DFT results

We ran HSE06 on a substitutional Ca impurity at the La site in rhombohedral perovskite AlLaO₃ (global-minimum configuration found for each charge state) (remark: not checked against measurements) and found that its trap level E_t − E_v (+/0) is 0.13 eV.
When S hopping between interstitial positions in VSi₂ [P6₂22, hexagonal] (S kicks out Si and takes its lattice site en route) is calculated with r²SCAN+rVV10 on rescaled r²SCAN geometries (remark: not checked against measurements; an unconverged hop may be higher; reaching this path from the most stable site may cost more), the 3D migration energy barrier E_m without zero-point correction is 0.92 eV and the 3D diffusion barrier with r2SCAN zero-point correction is 0.92 eV.
We ran PBEsol + Landauer transport on Ni segregated to the Σ11 (332)[1-10] symmetric tilt GB in face-centred cubic Cu (dopant on Cu site, 3.34 dopant atoms/nm²) (remark: the same calculation in r2SCAN missed its lab check on pure metals' clean boundaries; the solute hardly binds there; the solute's site lies off the boundary plane; may not be converged) and found that its change in specific resistance relative to the clean grain boundary is 0.038 fΩ m², its RA product is 0.219 fΩ m², its 1 − T̄ (T̄ = mean electron transmission probability) is 19.8 % and its Landauer–Büttiker conductance per unit area is 0.9008 ×10¹⁵ S/m².
We ran RPBE//r²SCAN+rVV10 on the reaction OH* + H* → H2O(g) (recombinative desorption) at two neighbouring top atoms (Al-OH and Al-H) on otherwise H-covered AlN(0001) (H on three top atoms in four, 1.00 nm² cell) (remark: not checked against measurements) and found that its overall reaction energy, products separated is 3.25 eV, its reaction energy, final state = products on the surface before desorption is 2.02 eV and its ΔE_des of the gaseous product is 1.23 eV.
When an O atom (bonded to 3 Ga; 3.41 Å from the defect) at interstitial H (charge +1; as a hydroxyl; nearest metals Ga at 2.2 Å, Ga at 2.5 Å, In at 2.6 Å, Ga at 2.8 Å and Ga at 3.0 Å) in indium gallium oxide (amorphous, 1 In per 5 Ga) is calculated with HSE06 on r²SCAN geometries (remark: such values missed their lab check; a learned potential made the glass), the ¹⁷O quadrupolar coupling constant C_Q is 4.92 MHz.
When an O atom (bonded to 4 In; 2.77 Å from the defect) at an O vacancy holding one H (charge +1; as H on metal; the missing O was bonded to 3 In and 1 Zn; nearest metals In at 2.1 Å, In at 2.2 Å, In at 2.5 Å, Zn at 2.7 Å and In at 3.6 Å) in indium zinc oxide (amorphous, 2 In per 1 Zn) is calculated with LAK on r²SCAN geometries (remark: such values missed their lab check; a learned potential made the glass; includes a lasting rearrangement of the glass), the ¹⁷O quadrupolar coupling constant C_Q is 1.96 MHz.
We ran harmonic transition-state theory on rev-vdW-DF2 on the reaction cyclo[CCCHCHCHCH]* → CCHCHCHCHC* on Ir(100) (remark: this method missed its lab check on barriers) and found that its log₁₀ of the forward rate constant k_f (s⁻¹) at 200 °C is -4.3, its log₁₀ of the forward rate constant k_f (s⁻¹) at 300 °C is -1.2, its log₁₀ of the forward rate constant k_f (s⁻¹) at 400 °C is 0.9 and its decadic logarithm of the backward rate coefficient in s⁻¹ at 300 °C is 0.3.
When pyridine adsorbed on 4H-SiC(000-1), with one H on each top C atom (coverage 1.02 per nm², intact) is calculated with rev-vdW-DF2//r²SCAN+rVV10 (remark: not checked against measurements), the E_ads (negative for stable adsorption) is -0.38 eV.
When the band of the O-H stretch of weakly hydrogen-bonded OH bonded to Si (the lower in wavenumber of 2 such; 2 modes per cell) at the reacting site after the step O-SiMe3* + AlCl3 → O-AlCl2* + SiMe3Cl (earlier: SiMe3(NMe2) binds at O-H and loses NMe2 as HNMe2) on SiO₂(101) (α-cristobalite, 4.9 single silanols/nm²) (in-plane cell area of 1.6 nm²) is calculated with rev-vdW-DF2 (remark: not checked against measurements; the product may have lower forms), the absolute IR intensity A per cell (E-field perpendicular to the surface) is 160 km/mol.
We ran HSE06 on a substitutional Pt impurity at the Ga site in GaN (charge +1, spin 1, about Cs symmetry, nucleus: N with 3 Ga at 1.95 to 1.96 Å and 1 Pt at 2.11 Å, 2.11 Å from the atom with the most spin) (remark: the ground state is unsure) and found that its nitrogen-14 hyperfine interaction tensor eigenvalue closest to zero is 9.89 MHz, its intermediate-magnitude principal value of the ¹⁴N hyperfine tensor is 13.5 MHz, its ¹⁴N hyperfine A-tensor eigenvalue with the largest absolute value is 32.0 MHz and its core-polarization contribution to the ¹⁴N isotropic hyperfine coupling constant is -8.46 MHz.
When an O vacancy with added Cl near the interface of amorphous SiO2 on β-Ga2O3(-201) (1.0 Å into the β-Ga2O3 from interface 1) is calculated with TASK (remark: one site in one model; shallow levels aren't counted), the thermodynamically stable charge state with Fermi level at the valence band edge of β-Ga₂O₃ is 1 e and the preferred charge state for Fermi level at CBM (β-Ga₂O₃) is 0.00 e.
When the gas-phase reaction CH2CHNCCH2 → CH2CNH + C2H2 is calculated with RPBE//PBE0-D3(BJ) (remark: not checked against measurements), the molar reaction enthalpy at 298 K is 137.1 kJ mol⁻¹.